crystal, symmetry, measured, theory, elastic constant C33 [GPa], elastic constant C44 [GPa], Poisson's ratio (Hill average), Vickers hardness (empirical estimate) [GPa], longitudinal speed of sound in a polycrystal [km/s], transverse speed of sound in a polycrystal [km/s]
tetragonal SiC, #136, "SiC (P63mc): transverse speed of sound = 7.64 km/s (ceramic, pressureless sintered Enhanced Hexoloy, residual porosity, density 3.156 g/cm3, ultrasonic); SiC (phase not stated): Poisson's ratio = 0.17 (dense ceramic), Knoop hardness = 2500 kgf/mm² (CVD), longitudinal speed of sound = 13.06 km/s (approximate)", N12, 542.9, 156.2, 0.216, 23.11, 11.52, 6.932